Calculated properties

Within r2SCAN+rVV10, triclinic SnP2O7 [P-1, triclinic] is found to have a net magnetization of 0.0 μB/atom.

CoO [P4/nmm] was studied in r2SCAN+U+rVV10, where its net magnetization equals 0.0 μB/atom.